DFT results

Calculations on the noncentrosymmetric orthorhombic Pca2₁ polymorph of HfO2 (epitaxially strained to the (001) plane of the polar phase at -1% biaxial strain, in its own lowest-energy orientation) with r2SCAN+rVV10 yield a volume per cation site of 32.65 Å³ and a mean in-plane stress (positive if tensile) of -5.1 GPa.
Calculations on hcp lead (#194) with RPBE + Boltzmann transport with electron-phonon scattering (remark: the same calculation in r2SCAN missed its lab check on Hall coefficients for a constant mean free path; the phonons aren't converged) yield an ordinary weak-field Hall coefficient at 295 K (negative if electron-like) (field along a) of 0.992 ×10⁻¹⁰ m³/C, an ordinary weak-field Hall coefficient at 295 K (negative if electron-like) (field along c) of 0.873 ×10⁻¹⁰ m³/C, an ordinary weak-field Hall coefficient at 295 K (negative if electron-like) (averaged over directions) of 0.952 ×10⁻¹⁰ m³/C and a phonon-limited Hall mobility at 295 K (from the means over directions) of 4.0 cm²/(V s).
Calculations on an adatom of Ti on free-standing monolayer 2H-MoSe2 with dielectric-dependent range-separated hybrid r2SCAN (remark: such values missed their lab check) yield a transition level above valence band (+2/+1) of 0.44 eV, a transition level below conduction band (+2/+1) of 1.99 eV, a transition level relative to the vacuum level (+2/+1) of -5.54 eV, a transition level above valence band (+1/0) of 0.55 eV, a transition level below conduction band (+1/0) of 1.89 eV and a transition level relative to the vacuum level (+1/0) of -5.44 eV.
With RPBE//r2SCAN+rVV10, we obtain for the reaction ZrCl2* + 2 F* → Zr vacancy + ZrF2Cl2(g) at a top Zr atom (originally bonded to already come out onto the surface, 6.4 Å from its site, and has 6 F) on fluorine-terminated m-ZrO2(-111) with a F surface density of 18.0 nm⁻² (rebuilt surface, 1.33 nm² simulation cell) (remark: not checked against measurements; the surface has many rebuilt forms, and lower ones may exist; the surface is metastable, as it has a lower form) a desorption energy of the etch product of 0.72 eV.
Calculations on Si at the coincidence interface between Ir(111) and bilayer graphene (interfacial area of 0.83 nm² per solute, 13:16 surface-cell matching, rotated 13.9°, strains of -0.5% and -0.5% applied to the graphene) with rev-vdW-DF2 (remark: the same calculation in r2SCAN missed its lab check; an idealized interface, with no sites tried inside the graphene) yield a Rice-Wang change in the work of separation per solute atom (negative if embrittling) (solute on the Ir fracture surface) of -0.22 eV.
Calculations on the gas-phase reaction Hf(NHMe)4 → Hf(NHMe)3 + NHMe with PBE0-D3(BJ) yield a Hf-N distance to the leaving ligand in the reactant of 2.038 Å, a total Wiberg-Mayer bond order to the leaving ligand of 0.97, a relaxed force constant of the bond that breaks of 297 N/m, a Bader charge on the leaving ligand in the reactant of -0.62 e and an electronic dissociation energy to unrelaxed fragments of 431 kJ/mol.
With DFT-HSE06, we obtain for wurtzite GaN with Mg on 25% of the cation sites and Si on 25% of the cation sites (stress-free, one quasi-random Ga24Mg12Si12N48 cell) (remark: not checked against measurements) an electromechanical coupling kt² of 3.6 %.
Calculations on indium-site iridium (IrIn) in bixbyite indium oxide (lattice site of multiplicity 8 and Wyckoff letter a, bonded to 6 O, bond lengths averaging 2.18 Å) with DD-RSH-CAM yield a distance from the Ir atom to its nearest neighbour, O (charge +4) of 1.90 Å, a displacement of the Ir atom from the lattice site (charge +4) of 0.01 Å, a distance from the Ir atom to its nearest neighbour, O (charge +2) of 1.90 Å, a displacement of the Ir atom from the lattice site (charge +2) of 0.00 Å, a distance from the Ir atom to its nearest neighbour, O (charge +1) of 2.00 Å and a displacement of the Ir atom from the lattice site (charge +1) of 0.00 Å.
With RPBE//rev-vdW-DF2, we obtain for the reaction Rh(acac)(cod)* → Rh(CH3C(O)CHC(CH2)O)(cod)* + H* on Rh(111) precovered with 0.6 acac per nm² (1.57 nm² cell, acac: acetylacetonate, cod: 1,5-cyclooctadiene) (remark: any barrier to entering the layer is left out) an energy of the transition state relative to the gas-phase reactant of 1.24 eV.
With scalar-relativistic r2SCAN, we obtain for a single gas-phase pair of neutral He and Ti atoms (lowest-energy state found, classical scattering from the repulsive branch, Ti incident on He at rest, as a function of laboratory energy) (remark: not checked against measurements) a nuclear stopping cross section (at 1296 eV) of 231 eV Å², a nuclear stopping cross section (at 3888 eV) of 319 eV Å², a nuclear stopping cross section (at 12959 eV) of 397 eV Å² and a nuclear stopping cross section (at 38877 eV) of 373 eV Å².
With HSE06 on r2SCAN geometries, we obtain for an O atom (bonded to 1 In and 4 Zn; 3.93 Å from the defect) at an O vacancy (charge 0; the missing O was bonded to 1 In and 3 Zn; nearest metals Zn at 1.8 Å, Zn at 1.8 Å, Zn at 1.8 Å, In at 2.2 Å and Zn at 3.1 Å) in amorphous In-Zn mixed oxide with a molar In-to-Zn ratio of 1:3 (remark: such values missed their lab check; a learned potential made the glass; includes a lasting rearrangement of the glass) a quadrupole coupling C_Q of ¹⁷O of 1.76 MHz.
Calculations on an O atom (neighbours Ga at 1.79 Å (which has 4 O), Zn at 1.90 Å (4 O), Zn at 1.92 Å (4 O)) in amorphous InGaZnO4 of low density (4.75 g/cm³) (defect-free, quenched sample 4, 1 eV broadening, energy scale calibrated to ZnO's measured peak) with LAK with a full core hole on r2SCAN geometries (remark: such values missed their lab check; a learned potential made the glass) yield an onset of the O K-edge absorption (where the cross-section reaches 0.25 Mb) of 531.88 eV, a centroid of the O K-edge absorption (over 528 to 548 eV) of 538.74 eV, a peak energy of the O K-edge absorption (1st of 2 peaks) of 536.9 eV and a peak energy of the O K-edge absorption (2nd of 2 peaks) of 541.0 eV.
Calculations on one H2 molecule in Si32P4O74 model of phosphosilicate glass with one phosphorus atom per eight silicon atoms (at one supercell's bottleneck, ringed by 6 Si and 6 O atoms and centred 2.15 Å from the nearest atom of the empty host, with a closest H–O contact of 2.25 Å) with PBE0-D3(BJ) on r2SCAN+rVV10 geometries (remark: not checked against measurements; the glass is a bond-switching model) yield a barrier to permeation (highest point of the easiest path through the glass, relative to the free gas) of 0.40 eV and a barrier to diffusion (highest point of the easiest path through the glass, relative to the lowest site) of 0.56 eV.
With DFT-r2SCAN, we obtain for an O atom (bonded to 4 In at 2.12 to 2.26 Å) in amorphous In-Ga-Zn-O (In:Ga:Zn = 3:1:2) (pristine structure from quench run 7) (remark: such values missed their lab check; a learned potential made the glass) a quadrupole coupling C_Q of ¹⁷O of -1.49 MHz and a field-gradient asymmetry η of 0.36.
With r2SCAN+rVV10, we obtain for Er-substituted wurtzite GaN (33.3% cation-site substitution) (0 GPa, Ga32Er16N48 quasirandom supercell, single configuration) (remark: this method missed its lab check) an optical permittivity perpendicular to c of 5.95 and an optical permittivity along c of 6.04.
Calculations on the Ga(OH)2(H2O)-PH2 + HO2⁻ reaction in aqueous solution (Ga–P bond oxidation, GaP cluster model) (3 additional explicit water molecules, 1 M etchant, stepwise oxidation) with ωB97M-V/SMD//B3LYP-D4 (remark: this method missed its lab check; includes the metal's uptake of water; the metal may hold too few waters) yield an electronic energy of the reactant complex relative to the separated reactants of -120.8 kJ/mol, an electronic energy of the first intermediate relative to the separated reactants (with the bond whole and no new group other than water on the metal after the oxidant has split) of -361.6 kJ/mol, an electronic energy of the second transition state relative to the separated reactants (2 H transfers) of -357.9 kJ/mol, an electronic energy of the second intermediate relative to the separated reactants (with the bond whole and no new group other than water on the metal after the oxidant has split) of -452.4 kJ/mol, an electronic energy of the third transition state relative to the separated reactants (Ga-O forms, Ga-P breaks and 2 H transfers) of -375.8 kJ/mol and an electronic energy of the product complex relative to the separated reactants of -464.8 kJ/mol.
With r2SCAN-D4//PBE0-D3(BJ), we obtain for the gas-phase reaction Si(NH2)2(NMe2)2 → Si(NH2)2(NMe2) + NMe2 (remark: not checked against measurements) a bond dissociation enthalpy at 298 K of 374.9 kJ/mol.
With r2SCAN+rVV10, we obtain for the band of the rock of CH3 bonded to Si (the 2nd highest in wavenumber of 3 such; one mode per cell) at the reacting site before the step O-H* + O-SiMe2(NMe2)* → (O)2SiMe2* + HNMe2 (earlier: SiMe2(NMe2)2 binds at O-H and loses NMe2 as HNMe2) on amorphous SiO2 surface with 4.1 OH groups per nm² (A_cell = 1.5 nm²) (remark: not checked against measurements; one small patch, and a learned potential made the glass) an infrared intensity (per cell, field normal to the surface) of 0.0 km/mol.
Calculations on boron substituted for silicon at the (112)[1-10] symmetrical tilt grain boundary in C11b-structured MoSi2 (1 solute atom per 0.82 nm²) with RPBE (remark: not checked against measurements) yield a Rice-Wang change in the work of separation per solute atom (negative if embrittling) (solute at its most stable site on either fracture surface) of 0.71 eV.
With optB88-vdW//rev-vdW-DF2, we obtain for the decomposition of surface-bound SiF3N(CH3)2 to surface-bound N(CH3)2 and SiF3 on silicon-terminated tetragonal WSi2(112) (remark: the same calculation in rev-vdW-DF2 missed its lab check) an activation barrier from the adsorbed reactant of 0.66 eV and an energy of the transition state relative to the gas-phase reactant of -0.24 eV.
With ωB97M-V/SMD//B3LYP-D4, we obtain for the aqueous cleavage of the Si-O bond of Si(OH)F2-OSiH3 (a cluster model of SiO2) by F⁻ (6 further explicit waters, etchant at 1 mol/L, associative path) (remark: this method missed its lab check) an electronic energy of the reactant complex relative to the separated reactants of -47.7 kJ/mol, an electronic energy of the first transition state relative to the separated reactants (Si-F forms) of -50.7 kJ/mol, an electronic energy of the first intermediate relative to the separated reactants (adduct) of -87.0 kJ/mol, an electronic energy of the second transition state relative to the separated reactants (Si-O forms) of -55.3 kJ/mol, an electronic energy of the second intermediate relative to the separated reactants (adduct) of -77.0 kJ/mol and an electronic energy of the third transition state relative to the separated reactants (H transfer) of -43.7 kJ/mol.
With dielectric-dependent range-separated hybrid r2SCAN, we obtain for Ga replacing B next to a vacant N site in a free-standing h-BN monolayer (remark: the conduction band edge is a weakly bound state; such values missed their lab check) a transition level below conduction band (+1/0) of 4.79 eV and a transition level below conduction band (0/-1) of 1.99 eV.
Calculations on a vacancy of O next to a vacancy of O in cubic Sc2O3 (Ia-3) (in its lowest form at each charge) with DFT-HSE06 (remark: the supercell may bias an open shell's anisotropy; not checked against measurements) yield a lowest principal value of the elastic dipole (positive if it expands the crystal) (charge +1, Fermi level at the valence band top) of -2.2 eV, a middle principal value of the elastic dipole (positive if it expands the crystal) (charge +1, Fermi level at the valence band top) of 1.2 eV and a highest principal value of the elastic dipole (positive if it expands the crystal) (charge +1, Fermi level at the valence band top) of 3.1 eV.
Calculations on TiBr3* → TiBr2* + Br* on the Si/Ti-terminated C54-TiSi2(131) surface (lattice parameters a < b < c) with optB88-vdW//rev-vdW-DF2 (remark: this method puts whole depositions too far uphill) yield a reaction energy (each species adsorbed separately) of -0.21 eV.